Q: What does PBEsol on HSE06 geometries give for N on O's site next to N on O's site in HfO2 in Pca21 (charge +3, spin 1/2, on the O site with 3 Hf at a mean 2.10 Å and the O site with 4 Hf at a mean 2.18 Å, about C1 symmetry, nucleus: O with 3 Hf at 2.02 to 2.10 Å, 2.87 Å from the atom with the most spin) (remark: the electron may be partly the host's own; the sign means little, as η is near 1)?
A: The C_Q(¹⁷O) is 0.93 MHz.

Q: What does DFT-HSE06 give for the Ru interstitial in sapphire (alumina) (charge -1, spin 1/2, about C1 symmetry, nucleus: O with 3 Al at 1.86 to 2.01 Å and 1 Ru at 2.01 Å, 2.01 Å from the atom with the most spin) (remark: this charge is never the stable one; the sign means little, as η is near 1)?
A: The C_Q(¹⁷O) is -3.69 MHz and the η_Q is 0.97.

Q: What does r²SCAN on HSE06 geometries give for Nb on Zr's site next to Sr on Zr's site in monoclinic ZrO2 in P21/c (charge -2, spin 1/2, about C1 symmetry, nucleus: O with 1 Zr at 1.99 Å, 1 Nb at 2.01 Å and 1 Sr at 2.44 Å, 2.01 Å from the atom with the most spin) (remark: the sign means little, as η is near 1)?
A: The C_Q(¹⁷O) is 1.84 MHz.